Computed values

Calculations on Sn2ZnO3 in C2/m with r2SCAN yield a DOS within ~0.4 eV of EF of 0.152 states/eV per atom. Calculations on the lithium cobalt phosphide LiCo2P2 in I4/mmm, no. 139 with LDA yield a DOS within ~0.2 eV of EF of 0.539 states/eV per atom.